First-principles data

crystal, space group, method, bulk modulus K [GPa]
TlCu(CO3)(OH), P63/m, r²SCAN+U, 29
rhombohedral Y2Ni7, -, r²SCAN, 150